{"compound": "CoNiPt2", "space_group": "P4/mmm", "method": "EAM (force field)", "ΔH_mix relative to CoPt (P4/mmm) and NiPt (P4/mmm) [meV/atom]": 0.881}